Simulation summary

With rigid-ion Morse (force field), we obtain for ZrTiO4 (I-4m2) (+4.5% biaxial strain in the (001) plane) a strain energy of 59.98 meV per atom and a mean biaxial stress (tension positive) of 15.42 GPa. Calculations on rhombohedral Mn2PI (R-3m) with DFT-r2SCAN (remark: not the ground state) yield a net magnetic moment μ of 1.56 μB/atom.